Crystal & Functional & Remark & Dissociation energy D_0 [eV] \\
\hline
gas-phase dissociation W(tBu)Cl5⁺ (rearranged) → WCl5⁺ + tBu & ωB97M-V//ωB97X-D3(BJ) & not checked against measurements & 2.69 \\
gas-phase dissociation ZnEt(OiPr)⁻ → Zn(OiPr)⁻ + C2H5 & ωB97M-V//ωB97X-D3(BJ) & not checked against measurements; the ion is at best metastable & 1.12 \\
gas-phase dissociation Ir(C5Me5)(CO)2⁻ → Ir(C5Me5)(CO)⁻ + CO & ωB97M-V//ωB97X-D3(BJ) & not checked against measurements; the ion is at best metastable; a dipole-bound anion wouldn't show in this basis & 1.38 \\
Cl⁻ + IrBr$_{2}$ dissociation channel of isolated IrClBr$_{2}$⁻ & ωB97M-V//ωB97X-D3(BJ) & not checked against measurements; a ground state's spin is unsure & 2.38 \\
gas-phase dissociation SnH2Me⁻ → SnHMe + H⁻ & ωB97M-V//ωB97X-D3(BJ) & not checked against measurements & 2.95 \\
cleavage of free Os(OH)$_{2}$⁺ into Os(OH) and OH with the charge remaining on Os(OH) & ωB97M-V//ωB97X-D3(BJ) & not checked against measurements; a ground state's spin is unsure & 4.61 \\
the gas-phase dissociation MoCp(OMe)⁺ → MoCp + OCH3⁺ (rearranged) & ωB97M-V//ωB97X-D3(BJ) & not checked against measurements & 6.01 \\
gas-phase dissociation TiCpH⁺ → TiH⁺ + Cp & ωB97M-V//ωB97X-D3(BJ) & not checked against measurements; unsure, as CCSD(T) disagrees & 4.25 \\